DFT results

We ran r2SCAN+rVV10 on Rb₂Ce₂CdSe₆ in C2/m, No. 12 and found that its electrons per atom (filled shells, Rb 4p) is 6.0, its band centre from the valence band top (filled shells, Rb 4p) is -10.23 eV, its electrons per atom (filled shells, Ce 5d) is 2.1, its electrons per atom (filled shells, Ce 4f) is 1.0, its band centre from the valence band top (filled shells, Ce 4f) is -0.52 eV and its electrons per atom (filled shells, Cd 4d) is 10.
We ran r2SCAN+rVV10 on LaIrIn₂Bi in P4/mmm, No. 123 and found that its electrons per atom (filled shells, La 5d) is 2.0, its band centre from the Fermi level (filled shells, La 5d) is -2.63 eV, its electrons per atom (filled shells, La 4f) is 0.3, its band centre from the Fermi level (filled shells, La 4f) is -1.62 eV, its electrons per atom (filled shells, Ir 5d) is 8.1 and its band centre from the Fermi level (filled shells, Ir 5d) is -2.71 eV.
When CoTa₄S₈ in P6₃/mmc, No. 194 is calculated with r2SCAN meta-GGA, the electrons per atom (filled shells, Co 3d) is 7.6, the band centre from the Fermi level (filled shells, Co 3d) is -2.29 eV, the electrons per atom (filled shells, Ta 5d) is 3.9, the electrons per atom (filled shells, S 3p) is 4.5 and the band centre from the Fermi level (filled shells, S 3p) is -3.91 eV.
We ran r2SCAN+U+rVV10 on NH₄CuPO₄·H₂O in P2₁/c, No. 14 and found that its electrons per atom (filled shells, N 2p) is 4.3, its band centre from the valence band top (filled shells, N 2p) is -6.82 eV, its electrons per atom (filled shells, H 1s) is 0.4, its band centre from the valence band top (filled shells, H 1s) is -7.13 eV, its electrons per atom (filled shells, Cu 3d) is 9.2 and its band centre from the valence band top (filled shells, Cu 3d) is -3.06 eV.
We ran r2SCAN+rVV10 on BeSnF4 in P21/m and found that its electrons per atom (filled shells, Sn 5s) is 1.7, its band centre from the valence band top (filled shells, Sn 5s) is -2.73 eV, its electrons per atom (filled shells, Sn 5p) is 0.8, its band centre from the valence band top (filled shells, Sn 5p) is -3.72 eV, its electrons per atom (filled shells, F 2p) is 5.6 and its band centre from the valence band top (filled shells, F 2p) is -4.10 eV.
We ran r2SCAN meta-GGA on Lu4Ru7Ge6 in Im-3m and found that its electrons per atom (filled shells, Ge 4s) is 1.3, its band centre from the Fermi level (filled shells, Ge 4s) is -8.98 eV, its electrons per atom (filled shells, Ge 4p) is 2.8 and its band centre from the Fermi level (filled shells, Ge 4p) is -3.17 eV.
When LaScCu3 in Cmcm is calculated with r2SCAN meta-GGA, the electrons per atom (filled shells, La 5d) is 2.5, the band centre from the Fermi level (filled shells, La 5d) is -2.34 eV, the electrons per atom (filled shells, La 4f) is 0.2, the band centre from the Fermi level (filled shells, La 4f) is -1.92 eV, the electrons per atom (filled shells, Sc 3d) is 1.8 and the band centre from the Fermi level (filled shells, Sc 3d) is -1.64 eV.
We ran r2SCAN meta-GGA on SrNiN in Pnma and found that its electrons per atom (filled shells, Ni 3d) is 8.7, its band centre from the Fermi level (filled shells, Ni 3d) is -2.15 eV, its electrons per atom (filled shells, N 2p) is 4.5 and its band centre from the Fermi level (filled shells, N 2p) is -3.83 eV.